Calculated properties

Mn2TiGa in #225 / r2SCAN / highest magnetic moment on any atom: 3.21 μ_B / volume magnetization μ0M: 0.98 T / unsigned degree of spin polarisation at EF: 26 %
B34O9S28 in P3 / r²SCAN+rVV10 / cell volume per atom: 13.2 A^3/atom
KMoAsS in #160 / r²SCAN+rVV10 / theoretical E_gap: 0.90 eV
GaSnNO4 in #31 / r²SCAN+rVV10 / theoretical E_gap: 1.13 eV
hexagonal-diamond germanium(20-21) slab in #194 / r2SCAN / surface formation energy: 1.03 J/m2; vs observed: Ge (Fd-3m): surface energy = 1.06 J/m² ({111} implied)
MgSiSb2 in I-42d, (103) surface / r2SCAN (remark: may be polar) / surface formation energy: 0.64 J/m2
Ca2GaSnN3 in #8 / r2SCAN / mass density: 4.74 g/cm³ / formation energy ΔEcp relative to the most competing phases: 48 meV per atom / E_coh: 4.25 eV atom⁻¹
Sn2OS3 in #186 / r²SCAN+rVV10 / cell volume per atom: 20.0 A^3/atom
ErFeZn2 in #129 / r2SCAN / mass density: 8.31 g/cm³ / electronic density of states at the Fermi level N(EF): 0.59 per eV per atom
VO2 (vanadium dioxide) in #61 / r²SCAN+U / highest magnetic moment on any atom: 0.81 μ_B / volume magnetization μ0M: 0.38 T / energy of the lowest non-ferromagnetic order relative to the ferromagnetic state: 16 meV per magnetic atom
Pd6Tl2H in #123 / r2SCAN / total magnetic moment per atom: 0.00 μ_B/atom
SrCuZnF7 in #14 / HSE06 / highest magnetic moment on any atom: 1.29 μ_B / volume magnetization μ0M: 0.00 T / energy of the lowest non-ferromagnetic order relative to the ferromagnetic state: -1 meV per magnetic atom
Cr3Mo2O12 in #8, start: r²SCAN+U / spin-polarised G0W0 from r²SCAN+U (with r²SCAN+U's spin-orbit coupling added) / energy of the lowest empty d state above the CBM (G0W0 on r2SCAN+U, with SOC): 0.00 eV
Li3ScNi2 in P4/mmm / r2SCAN (remark: the magnetic order is undecided) / total magnetic moment per atom: 0.06 μ_B/atom
VOF (vanadium(III) oxyfluoride) in #1 / r²SCAN+U / cell volume per atom: 10.8 A^3/atom
NaCaSb in #62 / r2SCAN / shear modulus G: 11 GPa / tensile modulus: 29 GPa